Relaxed structures from a DFT study of these cases:
- O on C's site with added H near the interface of nitrided SiO2 on the polar faces of 4H-SiC
- O on C's site near the interface of nitrided SiO2 on the polar faces of 4H-SiC

They can include metastable forms and reference structures, such as a clean host or a free molecule. Learned potentials proposed many of the starting structures, and made any amorphous part.

A periodic cell (C82H3N13O63Si122), relaxed in r2SCAN:
283
Lattice="11.0972 0 0 -0.4268 11.089 0 -0.4669 -0.38 26.8402" pbc="T T T"
C 7.999 0.721 0.542
C 2.034 2.083 0.723
C 3.292 7.31 0.715
C 0.211 7.976 0.71
C 10.137 2.963 0.805
C 6.349 6.537 0.772
N 5.015 1.401 0.931
C 1.223 5.084 0.873
N 8.386 8.809 0.899
N 5.416 9.588 0.876
N 10.554 10.994 0.908
N 7.106 3.633 0.981
N 4.203 4.309 0.984
N 9.261 5.85 1.02
N 2.46 10.274 0.955
Si 9.738 1.158 1.312
Si 5.037 7.875 1.289
Si 2.002 8.576 1.346
Si 10.055 9.315 1.313
Si 7.115 10.03 1.259
Si 1.587 0.348 1.368
Si 6.694 1.925 1.351
Si 3.768 2.612 1.368
Si 0.772 3.357 1.431
Si 8.787 4.16 1.44
Si 5.853 4.8 1.449
Si 2.953 5.537 1.439
Si 8.059 7.101 1.415
Si 4.15 10.781 1.368
Si -0.148 6.275 1.481
C 9.695 1.157 3.219
C 6.724 1.879 3.245
C 5.006 7.795 3.208
C 2.004 8.521 3.242
C 10.137 9.264 3.224
C 7.142 10.051 3.192
C 1.59 0.402 3.258
C 3.725 2.615 3.265
C 0.757 3.359 3.3
C 8.844 4.112 3.308
C 5.868 4.85 3.314
C 2.894 5.586 3.307
C -0.107 6.311 3.331
C 7.993 7.081 3.29
C 4.156 10.757 3.256
Si 6.292 0.164 3.88
Si 3.3 0.893 3.895
Si 0.311 1.63 3.888
Si 8.421 2.377 3.894
Si 5.44 3.111 3.904
Si 2.466 3.852 3.921
Si 10.56 4.585 3.932
Si 7.57 5.351 3.93
Si 4.596 6.085 3.914
Si 1.604 6.81 3.918
Si 9.703 7.562 3.916
Si 6.712 8.321 3.868
Si 3.724 9.029 3.869
Si 0.734 9.763 3.882
Si 8.85 10.511 3.854
C 6.297 0.162 5.781
C 3.307 0.897 5.788
C 0.314 1.634 5.78
C 8.43 2.376 5.789
C 5.449 3.115 5.793
C 2.463 3.858 5.806
C 10.565 4.595 5.812
C 7.574 5.347 5.811
C 4.596 6.085 5.802
C 1.604 6.815 5.809
C 9.705 7.56 5.804
C 6.71 8.304 5.779
C 3.728 9.027 5.778
C 0.743 9.76 5.78
C 8.854 10.503 5.762
Si 1.595 0.398 6.393
Si 9.707 1.134 6.397
Si 6.726 1.883 6.417
Si 3.744 2.624 6.413
Si 0.751 3.36 6.415
Si 8.851 4.109 6.415
Si 5.869 4.845 6.426
Si 2.892 5.587 6.424
Si -0.111 6.329 6.422
Si 7.995 7.071 6.426
Si 5.009 7.806 6.423
Si 2.025 8.538 6.423
Si 10.135 9.281 6.417
Si 7.146 10.021 6.408
Si 4.163 10.755 6.404
C 1.599 0.397 8.27
C 9.71 1.127 8.278
C 6.731 1.887 8.307
C 3.752 2.628 8.293
C 0.754 3.363 8.297
C 8.85 4.115 8.289
C 5.867 4.843 8.315
C 2.895 5.589 8.309
C -0.11 6.336 8.304
C 8.001 7.065 8.32
C 5.008 7.799 8.32
C 2.027 8.543 8.326
C 10.14 9.281 8.316
C 7.148 10.016 8.303
C 4.169 10.756 8.297
Si -0.096 -0.082 8.936
Si 8.007 0.651 8.936
Si 5.023 1.395 8.934
Si 2.053 2.106 8.889
Si 10.112 2.861 8.875
Si 7.154 3.617 8.942
Si 1.183 5.117 8.907
Si 8.431 8.791 8.945
Si 5.442 9.519 8.943
Si 2.458 10.283 8.92
Si 4.164 4.35 8.956
Si 9.292 5.829 8.95
Si 6.292 6.566 8.95
Si 3.303 7.305 8.966
Si 0.316 8.048 8.96
C 10.104 2.854 10.724
C -0.088 -0.081 10.845
C 8.01 0.649 10.833
C 5.023 1.395 10.826
C 2.064 2.091 10.751
C 7.164 3.621 10.836
C 1.186 5.122 10.769
C 6.293 6.562 10.845
C 8.436 8.792 10.838
C 5.437 9.503 10.842
C 2.461 10.296 10.812
C 4.163 4.352 10.861
C 9.309 5.829 10.857
C 3.281 7.306 10.904
C 0.321 8.05 10.895
Si 0.748 3.35 11.166
Si 9.728 1.16 11.445
Si 6.728 1.895 11.445
Si 2.021 8.599 11.392
Si 4.177 10.76 11.449
Si 1.607 0.423 11.5
Si 3.728 2.616 11.465
Si 8.891 4.088 11.457
Si 5.88 4.836 11.486
Si 2.853 5.544 11.531
Si -0.072 6.292 11.54
Si 8.012 7.06 11.453
Si 5.008 7.77 11.492
Si 10.132 9.298 11.484
Si 7.143 10.014 11.458
C 0.747 3.314 12.888
O 2.06 8.939 13.12
C 9.742 1.166 13.341
C 6.71 1.893 13.312
C 8.011 7.057 13.315
C 7.134 10.006 13.343
C 4.171 10.719 13.337
C 3.716 2.581 13.367
C 8.923 4.061 13.377
C 5.914 4.833 13.39
C 2.86 5.413 13.438
C 4.942 7.721 13.402
C 10.147 9.288 13.389
C 1.607 0.413 13.521
C -0.058 6.256 13.482
Si 6.286 0.17 13.947
Si 0.365 1.835 13.92
Si 8.429 2.365 13.935
Si 2.239 3.688 13.891
Si -0.343 4.384 13.922
Si 7.657 5.327 13.937
Si 3.717 9.014 13.931
Si 3.363 0.879 14.018
Si 5.439 3.128 13.996
Si 9.713 7.543 13.992
Si 6.704 8.265 13.979
Si 8.829 10.547 13.957
Si 4.55 5.947 14.063
Si 0.711 9.759 14.085
Si 1.66 6.526 14.379
C 0.756 3.273 15.209
H 6.691 8.265 15.458
O 3.446 9.038 15.51
O 3.663 0.97 15.636
O 8.415 2.194 15.572
O 7.845 5.444 15.559
O 8.573 10.735 15.585
N 6.326 0.415 15.687
O 4.574 5.691 15.708
N 9.494 7.686 15.694
N 0.777 9.159 15.713
N 5.386 3.109 15.755
N 1.567 6.294 16.106
Si 2.187 8.037 16.054
Si 7.948 0.757 16.196
Si 5.081 1.465 16.298
H 0.752 3.24 16.298
Si 8.89 6.274 16.482
Si -0.55 8.618 16.707
Si 4.989 4.487 16.751
O 10.149 5.29 16.854
Si 0.465 5.995 17.345
O 2.599 8.167 17.648
O 7.943 0.874 17.771
O 3.87 3.891 17.811
O 6.07 5.144 17.779
O 8.104 6.819 17.757
O -0.036 7.504 17.77
O 9.928 9.661 17.775
O 4.934 1.514 17.911
Si 6.791 6.361 18.565
Si 3.95 2.542 18.725
O 5.838 7.66 18.702
O 0.988 5.436 18.787
O 0.138 0.686 18.933
O 2.486 1.877 18.855
O 1.851 10.281 19.007
Si 2.383 8.744 19.121
Si 7.597 0.31 19.238
O 5.931 10.352 19.231
Si 9.986 10.392 19.21
Si 1.679 0.632 19.455
Si 5.411 8.872 19.69
O 8.481 10.597 19.689
O 3.817 8.856 19.867
O 7.371 5.87 19.987
O 1.405 7.771 20.002
O 7.435 1.634 20.144
Si 0.603 6.347 20.094
O 4.521 2.75 20.216
O 10.058 6.268 20.199
O -0.413 9.747 20.57
O 8.867 3.868 20.771
Si 8.742 5.501 20.769
O 1.583 0.678 21.09
O 6.077 8.538 21.118
Si 7.885 2.684 21.298
O 1.13 5.681 21.471
Si 5.073 2.603 21.725
O 6.5 3.368 21.82
Si 0.227 10.622 21.801
O 7.606 10.43 22.138
O 5.4 1.073 22.172
O 8.548 5.98 22.291
O 8.612 1.862 22.497
Si 6.584 9.227 22.468
O 10.539 0.129 22.681
O 3.963 3.151 22.755
O 1.202 9.863 22.856
Si 8.976 0.351 22.966
Si 1.267 5.806 23.06
O 7.34 8.13 23.333
O 5.344 9.827 23.309
Si 7.705 6.583 23.5
O 2.347 6.931 23.48
Si 5.267 0.244 23.557
O 1.802 4.392 23.607
O 6.362 5.699 23.692
O -0.118 6.178 23.787
O 3.701 0.204 23.881
Si 3.17 3.677 24.051
Si 2.008 10.351 24.181
O 8.635 0.035 24.54
O 4.584 7.335 24.744
O 6.135 0.894 24.788
O 4.177 4.692 24.809
O 8.597 6.58 24.835
Si 2.985 7.538 24.822
Si 5.276 5.869 24.859
O 2.555 9.067 24.977
O 1.487 0.143 25.143
O 2.66 2.528 25.072
Si 10.086 6.088 25.128
O -0.046 2.198 25.215
O 8.275 2.383 25.352
Si 7.611 0.879 25.496
O 9.954 4.5 25.478
Si 1.424 1.669 25.687
Si 9.734 2.937 25.825
O 2.514 6.709 26.145
O -0.31 7.178 26.146
O 6.129 5.863 26.227
H 0.799 4.716 26.623

A periodic cell (C82H3N13O63Si122, charge +1, net moment 1 μB), relaxed in r2SCAN:
283
Lattice="11.0972 0 0 -0.4268 11.089 0 -0.4669 -0.38 26.8402" pbc="T T T"
C 7.991 0.703 0.547
C 2.03 2.061 0.717
C 3.292 7.291 0.699
C 0.214 7.95 0.691
C 10.133 2.942 0.8
C 6.347 6.516 0.759
N 5.01 1.378 0.928
C 1.22 5.06 0.868
N 8.38 8.787 0.892
N 5.411 9.568 0.871
N 2.455 10.251 0.946
N 10.548 10.972 0.902
N 7.1 3.609 0.977
N 4.198 4.286 0.977
N 9.255 5.825 1.012
Si 9.733 1.137 1.308
Si 5.033 7.854 1.281
Si 1.999 8.552 1.334
Si 10.051 9.29 1.296
Si 7.109 10.009 1.254
Si 1.581 0.326 1.361
Si 6.686 1.903 1.352
Si 3.762 2.59 1.362
Si 0.768 3.333 1.426
Si 8.782 4.137 1.433
Si 5.847 4.778 1.437
Si 2.949 5.516 1.427
Si 8.054 7.077 1.405
Si 4.144 10.759 1.362
Si -0.153 6.251 1.468
C 9.689 1.134 3.217
C 6.715 1.857 3.247
C 4.999 7.773 3.202
C 1.998 8.498 3.235
C 10.131 9.239 3.215
C 7.135 10.029 3.19
C 1.583 0.379 3.254
C 3.718 2.592 3.262
C 0.75 3.335 3.297
C 8.837 4.089 3.304
C 5.861 4.829 3.306
C 2.887 5.564 3.298
C -0.114 6.288 3.322
C 7.986 7.058 3.284
C 4.147 10.734 3.253
Si 8.844 10.487 3.846
Si 6.282 0.14 3.877
Si 3.292 0.87 3.89
Si 0.305 1.605 3.884
Si 8.413 2.353 3.889
Si 5.431 3.09 3.898
Si 2.458 3.829 3.912
Si 10.553 4.562 3.924
Si 7.562 5.329 3.921
Si 4.588 6.063 3.904
Si 1.596 6.787 3.908
Si 9.696 7.539 3.906
Si 6.705 8.298 3.859
Si 3.716 9.007 3.862
Si 0.727 9.739 3.873
C 6.282 0.138 5.784
C 3.295 0.873 5.79
C 0.305 1.608 5.781
C 8.418 2.351 5.787
C 5.437 3.093 5.791
C 2.452 3.834 5.8
C 10.555 4.571 5.809
C 7.563 5.324 5.806
C 4.585 6.063 5.797
C 1.593 6.791 5.803
C 9.695 7.537 5.798
C 6.701 8.282 5.774
C 3.717 9.004 5.777
C 0.733 9.736 5.778
C 8.843 10.478 5.76
Si 1.586 0.371 6.393
Si 9.695 1.109 6.391
Si 6.713 1.86 6.411
Si 3.732 2.601 6.407
Si 0.741 3.335 6.406
Si 8.839 4.084 6.404
Si 5.857 4.823 6.417
Si 2.881 5.562 6.411
Si -0.121 6.306 6.412
Si 7.985 7.049 6.413
Si 5 7.784 6.412
Si 2.014 8.514 6.416
Si 10.125 9.256 6.411
Si 7.135 9.998 6.402
Si 4.148 10.73 6.407
C 1.588 0.366 8.282
C 9.695 1.104 8.278
C 6.714 1.864 8.307
C 3.736 2.605 8.293
C 0.741 3.336 8.296
C 8.834 4.09 8.284
C 5.852 4.821 8.312
C 2.881 5.561 8.299
C -0.124 6.313 8.301
C 7.988 7.045 8.313
C 4.999 7.777 8.314
C 2.015 8.513 8.328
C 10.129 9.257 8.319
C 7.134 9.994 8.305
C 4.147 10.73 8.314
Si -0.112 -0.105 8.933
Si 7.991 0.629 8.931
Si 5.005 1.373 8.933
Si 2.04 2.079 8.887
Si 10.098 2.838 8.867
Si 7.136 3.594 8.932
Si 4.148 4.327 8.946
Si 1.168 5.092 8.892
Si 9.273 5.806 8.93
Si 6.281 6.544 8.938
Si 3.295 7.276 8.945
Si 8.418 8.771 8.938
Si 5.428 9.496 8.942
Si 2.437 10.241 8.94
Si 0.307 8.024 8.961
C 10.089 2.835 10.723
C -0.105 -0.099 10.848
C 7.992 0.634 10.836
C 5.002 1.38 10.832
C 2.049 2.066 10.757
C 7.142 3.602 10.833
C 1.168 5.101 10.763
C 9.281 5.804 10.839
C 6.286 6.541 10.836
C 8.424 8.776 10.839
C 4.146 4.331 10.866
C 3.297 7.258 10.874
C 0.324 8.027 10.91
C 5.42 9.485 10.851
C 2.436 10.249 10.872
Si 0.733 3.328 11.159
Si 9.71 1.143 11.439
Si 6.708 1.879 11.444
Si 8.868 4.064 11.438
Si 7.995 7.045 11.437
Si 1.59 0.394 11.497
Si 3.707 2.602 11.466
Si 5.867 4.823 11.479
Si 2.843 5.537 11.489
Si -0.115 6.27 11.493
Si 5.008 7.746 11.486
Si 2.065 8.52 11.455
Si 10.122 9.281 11.48
Si 7.127 10.001 11.457
Si 4.16 10.747 11.452
C 0.734 3.306 12.888
C 9.725 1.164 13.344
C 6.691 1.895 13.317
C 7.993 7.047 13.306
C 7.104 10.01 13.35
C 4.169 10.771 13.342
C 3.678 2.617 13.386
C 8.89 4.042 13.363
C 5.891 4.83 13.399
C 2.805 5.55 13.439
C 5.015 7.698 13.41
C 10.072 9.302 13.397
C 1.607 0.356 13.505
C -0.165 6.217 13.455
O 1.6 8.367 13.477
Si 3.818 9.028 13.795
Si 0.354 1.815 13.915
Si 8.405 2.357 13.938
Si 2.2 3.733 13.91
Si -0.399 4.344 13.911
Si 7.649 5.321 13.932
Si 6.276 0.184 13.963
Si 3.34 0.889 14.029
Si 5.421 3.129 14.005
Si 9.648 7.564 13.973
Si 6.72 8.262 13.988
Si 8.781 10.558 13.957
Si 4.553 5.966 14.073
Si 1.473 6.642 14.142
Si 0.6 9.751 14.125
C 0.724 3.281 15.214
O 3.326 8.913 15.341
O 7.932 5.439 15.549
H 6.71 8.259 15.469
O 3.645 0.956 15.65
O 8.396 2.19 15.577
O 8.553 10.736 15.595
N 6.307 0.415 15.707
O 4.537 5.684 15.71
N 9.483 7.759 15.684
N 5.373 3.109 15.764
N 0.686 9.42 15.827
N 1.592 6.791 15.872
Si 7.93 0.758 16.219
Si 5.062 1.47 16.316
H 0.705 3.254 16.303
Si 2.091 8.438 16.273
Si 8.963 6.301 16.447
O 10.341 5.434 16.712
Si 10.426 8.764 16.729
Si 5.009 4.5 16.752
Si 0.582 6.244 17.208
O 6.121 5.181 17.724
O 0.034 7.69 17.732
O 7.93 0.874 17.793
O 3.91 3.935 17.841
O 8.223 6.767 17.77
O 2.644 8.473 17.759
O 4.909 1.525 17.927
O 9.729 9.682 17.852
Si 6.872 6.352 18.549
O 1.155 5.644 18.612
O 5.966 7.686 18.694
O 0.277 0.642 18.819
Si 3.992 2.596 18.772
O 2.508 1.994 18.963
Si 10.006 10.471 19.24
Si 7.626 0.397 19.303
Si 2.484 8.866 19.322
O 2.074 10.426 19.334
O 6.035 10.351 19.33
Si 1.719 0.739 19.563
Si 5.545 8.847 19.749
O 9.006 -0.231 19.818
O 7.437 5.813 19.952
Si 0.688 6.381 20.035
O 1.45 7.837 20.035
O 3.952 8.784 19.97
O 7.412 1.752 20.148
O 10.147 6.223 20.116
O 4.622 2.816 20.23
O -0.368 9.798 20.561
Si 8.812 5.529 20.768
O 8.933 3.902 20.879
O 1.423 0.852 21.164
O 6.223 8.452 21.152
Si 7.921 2.721 21.358
O 1.206 5.679 21.398
Si 5.13 2.623 21.754
Si 0.213 10.666 21.834
O 6.548 3.396 21.913
O 5.443 1.079 22.156
O 8.582 6.158 22.226
O 7.583 10.435 22.165
O 8.654 1.841 22.506
Si 6.599 9.211 22.515
O 10.522 0.04 22.766
O 3.984 3.124 22.759
O 1.266 9.902 22.801
Si 8.969 0.33 23.005
Si 1.302 5.794 23.007
O 5.298 9.811 23.253
O 2.356 6.933 23.449
Si 5.277 0.244 23.535
O 1.836 4.381 23.549
Si 7.733 6.62 23.502
O 7.336 8.172 23.462
O 6.403 5.71 23.668
O -0.094 6.136 23.734
O 3.714 0.239 23.864
Si 3.187 3.668 24.045
Si 2.04 10.362 24.16
O 8.626 0.012 24.573
O 4.599 7.323 24.705
O 6.14 0.869 24.778
O 4.203 4.686 24.785
Si 5.303 5.865 24.833
O 8.64 6.543 24.816
Si 3.002 7.533 24.796
O 2.586 9.069 24.936
O 1.505 0.134 25.125
O 2.648 2.541 25.073
Si 10.13 6.055 25.097
O -0.053 2.161 25.208
O 8.27 2.37 25.351
Si 7.602 0.867 25.512
O 9.984 4.472 25.461
Si 1.424 1.655 25.679
Si 9.736 2.914 25.819
O 2.53 6.709 26.122
O -0.281 7.146 26.123
O 6.14 5.86 26.211
H 0.796 4.686 26.617

A periodic cell (C82H3N13O63Si122, charge +1, net moment 1 μB), relaxed in r2SCAN:
283
Lattice="11.0972 0 0 -0.4268 11.089 0 -0.4669 -0.38 26.8402" pbc="T T T"
C 7.99 0.71 0.545
C 2.029 2.069 0.716
C 3.289 7.299 0.704
C 0.21 7.96 0.698
C 10.132 2.949 0.8
C 6.346 6.524 0.762
N 5.009 1.388 0.927
C 1.218 5.069 0.868
N 8.379 8.796 0.892
N 5.409 9.576 0.87
N 2.453 10.26 0.947
N 10.547 10.981 0.902
N 7.099 3.618 0.976
N 4.197 4.295 0.977
N 9.255 5.835 1.013
Si 9.732 1.145 1.308
Si 6.685 1.912 1.349
Si 5.032 7.862 1.282
Si 1.997 8.562 1.337
Si 10.049 9.3 1.3
Si 7.108 10.017 1.253
Si 1.58 0.335 1.361
Si 3.761 2.599 1.361
Si 0.767 3.342 1.426
Si 8.781 4.146 1.432
Si 5.846 4.787 1.439
Si 2.948 5.525 1.429
Si 8.054 7.087 1.407
Si 4.143 10.768 1.361
Si -0.153 6.261 1.472
C 9.688 1.143 3.216
C 6.715 1.867 3.244
C 4.999 7.782 3.202
C 1.997 8.508 3.236
C 10.13 9.249 3.216
C 7.134 10.038 3.188
C 1.582 0.389 3.253
C 3.717 2.602 3.261
C 0.75 3.345 3.296
C 8.836 4.098 3.302
C 5.86 4.837 3.307
C 2.886 5.573 3.3
C -0.114 6.297 3.324
C 7.985 7.067 3.284
C 4.147 10.743 3.251
Si 8.843 10.497 3.844
Si 6.283 0.15 3.873
Si 3.292 0.88 3.887
Si 0.304 1.616 3.882
Si 8.412 2.363 3.887
Si 5.431 3.098 3.897
Si 2.458 3.839 3.913
Si 10.552 4.571 3.924
Si 7.562 5.337 3.921
Si 4.588 6.072 3.905
Si 1.596 6.796 3.909
Si 9.695 7.548 3.906
Si 6.704 8.307 3.858
Si 3.716 9.016 3.86
Si 0.726 9.749 3.872
C 6.284 0.148 5.779
C 3.296 0.884 5.786
C 0.305 1.619 5.779
C 8.418 2.361 5.785
C 5.437 3.102 5.79
C 2.452 3.844 5.802
C 10.555 4.58 5.808
C 7.563 5.332 5.806
C 4.585 6.071 5.798
C 1.593 6.8 5.804
C 9.695 7.546 5.797
C 6.701 8.291 5.772
C 3.718 9.014 5.773
C 0.733 9.747 5.775
C 8.843 10.49 5.757
Si 1.586 0.384 6.388
Si 9.695 1.121 6.389
Si 6.714 1.87 6.409
Si 3.733 2.61 6.407
Si 0.741 3.346 6.407
Si 8.839 4.093 6.405
Si 5.857 4.831 6.417
Si 2.881 5.572 6.415
Si -0.121 6.314 6.411
Si 7.985 7.057 6.413
Si 5 7.792 6.411
Si 2.014 8.524 6.41
Si 10.124 9.267 6.405
Si 7.136 10.008 6.397
Si 4.151 10.741 6.398
C 1.589 0.382 8.274
C 9.697 1.116 8.275
C 6.715 1.873 8.305
C 3.738 2.615 8.292
C 0.742 3.349 8.296
C 8.836 4.098 8.285
C 5.854 4.828 8.312
C 2.882 5.573 8.306
C -0.124 6.32 8.3
C 7.989 7.052 8.312
C 4.997 7.786 8.313
C 2.015 8.527 8.318
C 10.128 9.268 8.309
C 7.136 10.003 8.297
C 4.152 10.741 8.3
Si -0.111 -0.094 8.923
Si 7.993 0.638 8.925
Si 5.007 1.381 8.929
Si 2.039 2.095 8.886
Si 10.101 2.849 8.871
Si 7.14 3.602 8.934
Si 4.151 4.336 8.948
Si 1.169 5.102 8.902
Si 9.274 5.813 8.935
Si 6.281 6.551 8.935
Si 3.292 7.291 8.946
Si 0.303 8.034 8.943
Si 8.418 8.778 8.931
Si 5.43 9.506 8.93
Si 2.443 10.26 8.919
C 10.095 2.843 10.728
C -0.102 -0.091 10.835
C 7.993 0.638 10.827
C 5.002 1.381 10.832
C 2.048 2.082 10.756
C 7.149 3.606 10.836
C 1.169 5.113 10.776
C 9.283 5.811 10.843
C 6.282 6.547 10.833
C 8.423 8.781 10.832
C 5.424 9.493 10.836
C 2.442 10.262 10.835
C 4.149 4.34 10.864
C 3.275 7.293 10.886
C 0.305 8.037 10.885
Si 0.735 3.341 11.183
Si 9.71 1.147 11.431
Si 6.71 1.881 11.44
Si 7.995 7.049 11.437
Si 2.005 8.553 11.389
Si 7.13 10.005 11.445
Si 4.162 10.744 11.438
Si 1.594 0.407 11.479
Si 3.709 2.608 11.467
Si 8.877 4.071 11.451
Si 5.87 4.825 11.48
Si 2.846 5.545 11.506
Si -0.112 6.285 11.505
Si 5.003 7.756 11.465
Si 10.119 9.29 11.463
C 0.735 3.293 12.914
O 2.048 8.768 13.194
C 9.719 1.149 13.328
C 6.687 1.878 13.312
C 7.986 7.054 13.306
C 7.117 9.999 13.337
C 4.147 10.707 13.344
C 3.696 2.587 13.38
C 8.905 4.038 13.378
C 5.908 4.827 13.396
C 2.872 5.473 13.426
C -0.165 6.27 13.431
C 4.948 7.716 13.377
C 10.135 9.295 13.377
C 1.608 0.386 13.482
Si 0.341 1.779 13.914
Si 8.408 2.346 13.934
Si 2.201 3.676 13.939
Si 7.66 5.319 13.933
Si 3.726 8.996 13.863
Si 8.805 10.546 13.947
Si 6.272 0.16 13.95
Si 3.345 0.878 14.015
Si 5.427 3.121 13.999
Si -0.361 4.33 13.962
Si 9.669 7.571 13.959
Si 6.691 8.263 13.966
Si 4.564 5.954 14.06
Si 0.694 9.773 14.052
Si 1.414 6.073 14.372
C 0.697 3.099 15.258
H 6.667 8.253 15.447
O 3.373 8.763 15.409
O 3.648 0.934 15.637
O 8.394 2.173 15.571
O 7.912 5.446 15.553
O 8.555 10.719 15.581
N 6.303 0.398 15.693
O 4.561 5.688 15.703
N 9.492 7.746 15.673
N 0.762 9.279 15.722
N 5.373 3.1 15.758
N 1.614 6.618 15.995
Si 7.928 0.739 16.204
Si 5.061 1.459 16.305
H 0.677 3.045 16.346
Si 2.106 8.284 16.286
Si 8.933 6.312 16.457
Si 5.011 4.496 16.746
Si -0.619 8.732 16.683
O 10.279 5.407 16.778
Si 0.535 6.172 17.297
O 6.114 5.173 17.732
O 0.03 7.663 17.73
O 7.915 0.855 17.779
O 3.905 3.928 17.829
O 8.172 6.818 17.757
O 2.621 8.396 17.785
O 9.865 9.736 17.778
O 4.902 1.516 17.916
Si 6.839 6.365 18.551
O 1.1 5.596 18.702
O 5.898 7.675 18.707
Si 3.984 2.587 18.759
O 0.221 0.709 18.885
O 2.5 1.985 18.949
Si 10.012 10.469 19.218
Si 7.61 0.354 19.28
Si 2.44 8.854 19.323
O 2 10.408 19.26
O 5.979 10.351 19.312
Si 1.7 0.743 19.56
O 8.534 10.719 19.743
Si 5.494 8.852 19.752
O 7.419 5.835 19.953
O 3.901 8.812 19.992
O 7.447 1.703 20.145
Si 0.652 6.381 20.093
O 1.414 7.834 20.067
O 4.611 2.801 20.22
O 10.112 6.251 20.151
O -0.373 9.808 20.555
O 8.916 3.897 20.846
Si 8.782 5.525 20.773
O 6.192 8.47 21.147
O 1.47 0.827 21.173
Si 7.921 2.706 21.339
O 1.175 5.67 21.441
Si 5.118 2.622 21.745
Si 0.218 10.662 21.832
O 6.544 3.385 21.882
O 5.431 1.081 22.159
O 8.563 6.114 22.248
O 7.589 10.439 22.152
O 8.654 1.849 22.505
Si 6.599 9.22 22.506
O 10.524 0.057 22.752
O 3.981 3.14 22.753
O 1.25 9.887 22.812
Si 8.969 0.336 22.999
Si 1.288 5.794 23.044
O 5.31 9.819 23.266
O 7.341 8.17 23.437
Si 5.272 0.247 23.54
Si 7.719 6.615 23.509
O 2.351 6.932 23.464
O 1.824 4.381 23.582
O 6.385 5.713 23.672
O -0.108 6.148 23.759
O 3.708 0.231 23.861
Si 3.186 3.668 24.05
Si 2.03 10.36 24.164
O 8.62 0.016 24.565
O 4.594 7.328 24.72
O 6.134 0.879 24.78
O 4.197 4.686 24.795
Si 5.293 5.867 24.842
O 8.62 6.551 24.83
Si 2.997 7.538 24.807
O 2.579 9.072 24.948
O 1.497 0.136 25.126
O 2.658 2.529 25.072
Si 10.11 6.064 25.114
O -0.051 2.173 25.207
O 8.271 2.372 25.349
Si 7.6 0.872 25.509
O 9.972 4.479 25.469
Si 1.424 1.659 25.679
Si 9.734 2.919 25.82
O 2.522 6.712 26.13
O -0.294 7.157 26.132
O 6.137 5.863 26.215
H 0.794 4.697 26.618
